DFT-r2SCAN run on Nb2CN [P-6m2], C_N[0] defect, 32-atom cell finished: density of states within about 0.4 eV of the Fermi level = 0.402 states/eV per atom
DFT-PBEsol run on BaSrMgPd [R3m], neutral H interstitial, 28-atom cell finished: density of states within about 0.4 eV of the Fermi level = 0.704 states/eV per atom
AM05 run on tantalum niobium carbide Ta5Nb3C8 [P4/mmm], Pb_Ta defect (site 2 of 2), 1 in 10 finished: density of states within about 0.4 eV of the Fermi level = 0.338 states/eV per atom
DFT-r2SCAN run on Ba3Sr4 [I4/mmm], K substituting for Sr (next to 6 Ba and 8 Sr), 1 in 20 finished: density of states within about 0.4 eV of the Fermi level = 1.410 states/eV per atom